{"compound": "K2Ba2Te3", "space_group": "P213", "method": "r2SCAN+rVV10", "elongation of the Wulff shape": 1, "equilibrium morphology flatness": 1, "percentage of total facet area from the dominant form in the equilibrium morphology [%]": 38, "mean specific surface energy of the Wulff polyhedron [J/m2]": 0.50, "ΔEf (5 nm particle) [eV/atom]": -1.558, "ECS sphericity": 0.97}